DFT results

DFT (r2SCAN) gives Ca2Rh2As (C2/c) a colour CIELAB (L*) of 76, a colour CIELAB (a*) of 1, a colour CIELAB (b*) of 5 and a colour CIELAB (C*) of 5.
DFT (r2SCAN) predicts that Pt8La2Si (Amm2, no. 38) has a colour CIELAB (L*) of 81, a colour CIELAB (a*) of 2, a colour CIELAB (b*) of 4 and a colour CIELAB (C*) of 5.